Formula & Space group & System & experiment & Theory & Remark & Result \\
\hline
orthorhombic BaInBi & Pnma & - & - & r²SCAN+rVV10 & - & density 7.10 g/cm³; cohesive energy 3.19 eV per atom; density of states at the Fermi energy 0.22 per eV per atom \\
rhombohedral Ca$_3$MoO$_6$ & R$\bar{3}$ & - & - & hybrid DFT (HSE06) & - & calculated E$_g$ (direct) 4.02 eV \\
Rh2Ir3 & I4/mmm & - & - & DFT (r2SCAN) & - & magnetization M 0.00 μB/atom \\
monoclinic Ag$_2$HgGeTe$_3$Se & Cm & - & - & r²SCAN+rVV10 & - & density 6.60 g/cm³; energy relative to the most stable decomposition products 27 meV/atom; cohesive energy 2.79 eV per atom \\
orthorhombic Zr$_3$InN & Cmcm & - & - & DFT (r2SCAN) & - & formation energy per atom -1.06 eV per atom \\
EuNi2Sb2 & I4/mmm & - & - & r²SCAN+rVV10 & - & magnetization M 0.00 μB/atom \\
monoclinic Ba$_2$GeAs$_2$ & P2$_1$/c & - & - & DFT (r2SCAN) & - & mean atomic volume 31.9 Å³ per atom \\
ruarsite (RuAsS) & - & - & density 7.08 g/cm³ (ruarsite) & r²SCAN+rVV10 & - & density 7.15 g/cm³; energy relative to the most stable decomposition products -17 meV/atom; cohesive energy 4.89 eV per atom \\
Bi8S3 & R-3m & - & - & r²SCAN+rVV10 & - & formation energy per atom -0.17 eV per atom \\
tetragonal NpZnGe$_2$ & P4/mmm & - & - & DFT (r2SCAN) & - & average energy of a set of vacancies 1.24 eV \\
Heusler Pd$_2$ZrAl & Fm$\bar{3}$m & compare: structure & - & DFT (LDA) & - & DFT-LDA atomic volume 15.87 Å³ per atom; energy of formation ΔE$_f$ (DFT-LDA) -0.835 eV per atom \\
tetragonal SrYPd$_2$(111) surface & P4/mmm & - & - & r²SCAN+rVV10 & - & vacuum work function 2.82 eV \\
trigonal Ti$_4$MoCo & P3m1 & - & - & DFT (r2SCAN) & - & magnetization M 0.35 μB/atom \\
rhombohedral Mg$_2$Co$_3$Si & R$\bar{3}$m & - & - & DFT (r2SCAN) & the magnetic order is undecided & maximum local magnetic moment 1.58 μB; μ$_{0M}$ 0.00 T; magnitude of the spin polarisation of the Fermi-level density of states 0.00 %; lowest energy among non-FM spin configurations, referenced to FM -1 meV per magnetic atom \\
ErCu₄Al & P6̄m2 & - & - & DFT (r2SCAN) & - & density 8.30 g/cm³; energy relative to the most stable decomposition products 76 meV/atom; density of states at the Fermi energy 0.57 per eV per atom \\
tetragonal BeZnSi$_2$As$_4$ & I$\bar{4}$ & - & - & DFT (r2SCAN) & - & calculated E$_g$ (direct) 1.44 eV \\